a hydrogen-like model (on r2SCAN's band mass) run on tetragonal LaAuO (space group P4/nmm), vacancy on the O sublattice (remark: a hydrogen-like estimate) finished: HSE06 energy separation between the deepest oxygen vacancy level and the nearer band edge = 0.04 eV, donor ionisation energy E_C − E_D calculated with HSE06 = 0.01 eV